rhombohedral TiCrC2 in #166, biaxial ε_∥ = +1%, (0001) plane; DFT (PBEsol); strain perpendicular to the (0001) plane: -0.624 %
WS2 in P63/mmc, +3.6% biaxial strain in the (0001) plane; PBE+D3(BJ); strain perpendicular to the (0001) plane: -1.110 %
rhombohedral ordered Zn0.5Hg0.5Te in #160, biaxial ε_∥ = -1%, (0001) plane; DFT (PBE); strain perpendicular to the (0001) plane: 0.678 %
HfZrC2 in R-3m, -3.6% biaxial strain in the (0001) plane; DFT (PBEsol); strain perpendicular to the (0001) plane: 2.138 %
CuPt-ordered InGaAs2 in R3m, +0.5% biaxial strain in the (0001) plane; DFT (PBE); strain perpendicular to the (0001) plane: -0.245 %
hexagonal VMnFe4 in #187, biaxial ε_∥ = +1.5%, (0001) plane; DFT (PBEsol) (remark: doubtful); strain perpendicular to the (0001) plane: -0.820 %
rhombohedral ordered Sn1.5Ge1.5N4 in #166, biaxial ε_∥ = +2.25%, (0001) plane; DFT (PBEsol); strain perpendicular to the (0001) plane: -0.902 %
rhombohedral MnCo3PbGa3 in #146, biaxial ε_∥ = -1%, (0001) plane; DFT (PBEsol); strain perpendicular to the (0001) plane: 1.213 %
trigonal TaSnS2Se2 in #156, biaxial ε_∥ = -2.4%, (0001) plane; PBE+D3(BJ); strain perpendicular to the (0001) plane: 1.334 %
rhombohedral ordered In0.5Ga0.5Se in #160, biaxial ε_∥ = -1.6%, (0001) plane; PBE+D3(BJ); strain perpendicular to the (0001) plane: 1.032 %
Au5Sn in R32, +1.5% biaxial strain in the (0001) plane; r2SCAN meta-GGA (remark: doubtful: the k-mesh, or the interpolation on it, may be too coarse); strain perpendicular to the (0001) plane: -1.996 %
hexagonal close-packed Ru, biaxial ε_∥ = +2.25%, (0001) plane; r2SCAN meta-GGA; strain perpendicular to the (0001) plane: -1.277 %
trigonal ZrSnSSe3 in #156, biaxial ε_∥ = +2%, (0001) plane; PBE+D3(BJ); strain perpendicular to the (0001) plane: -1.254 %
rhombohedral CoZnAsBr in #160, biaxial ε_∥ = -2.4%, (0001) plane; DFT (PBEsol); strain perpendicular to the (0001) plane: 1.319 %
rhombohedral ordered Cd0.2Zn0.8S in #160, biaxial ε_∥ = +1.2%, (0001) plane; DFT (PBEsol); strain perpendicular to the (0001) plane: -0.801 %
trigonal Sc2Ge2Te5 in #164, biaxial ε_∥ = +2%, (0001) plane; rev-vdW-DF2; strain perpendicular to the (0001) plane: -1.437 %